Simulation summary

r2SCAN on r2SCAN+rVV10 geometries run on a free-standing (001) film of 6 cation layers cut from tetragonal (P42/nmc) Hf0.5Zr0.5O2, indexed on a 3.6 × 3.6 × 5.2 Å cell, Hf and Zr in alternate planes, with 4 H2O taken up on each face per 26 Å² cell (remark: not checked against measurements) finished: parent-crystal ΔE vs. bulk monoclinic (P21/c) = 113.7 meV per cation
one-shot HSE06 on r2SCAN+rVV10 orbitals and geometries run on a free-standing (101) film of 3 cation layers cut from non-polar orthorhombic (Pbcn) ZrO2, indexed on a 5.0 × 5.6 × 5.2 Å cell, bare (remark: not checked against measurements) finished: parent-crystal ΔE vs. bulk monoclinic (P21/c) = 108.6 meV per cation